Calculated properties

We ran r²SCAN on a (1$\bar{2}$2) slab of Mn-Fe-Ga compound MnFe$_{4}$Ga (P$\bar{1}$, no. 2) and found that its work function φ is 4.62 eV.
When vanadium molybdenum oxide (V$_{2}$Mo$_{3}$O$_{12}$) (Pbcn, no. 60) is calculated with r2SCAN+U, the D$_{calc}$ is 3.42 g/cc and the energy above the convex hull of competing phases is 11 meV/atom.
When Pr3NiCl3 (I4132) is calculated with r2SCAN+rVV10, the D$_{calc}$ is 5.05 g/cc, the energy above the convex hull of competing phases is -9 meV/atom and the DOS at the Fermi level is 0.57 per eV per atom.
When Nb18N19 (P-4m2) is calculated with r²SCAN, the bulk modulus B$_{0}$ is 330 GPa.